Computed values

A vacancy of O next to a vacancy of Sc in cubic Sc2O3 (Ia-3) (charge -3, on the Sc site with 6 O at 2.12 Å) was studied in r²SCAN (remark: the vacancy's electrons may be shared out unevenly), where its Bader charge of Sc (mean over 2 atoms 4.0 Å from the defect's centre) equals 2.06 e.
Within r2SCAN molecular dynamics, one impact of a neutral 25 eV Kr atom on reconstructed F-terminated a-SiO2 surface (perpendicular impact on a slab at 0 K, lateral offsets of 0.56 Å from F lying 1.4 Å below the uppermost host atom and 0.92 Å from Si lying 2.3 Å below it, depth negative above that atom) (remark: the slab is thin for this impact; one trajectory, not a mean; a learned potential made the glass) is found to have a depth of the projectile (at 1.3 fs) of -1.95 Å, a depth of the projectile (at 9.8 fs) of -1.30 Å, a depth of the projectile (at 18.5 fs) of -0.65 Å, a depth of the projectile (at 28 fs) of -0.01 Å, a depth of the projectile (at 41.2 fs) of 0.65 Å and a depth of the projectile (at 57.6 fs) of 1.25 Å.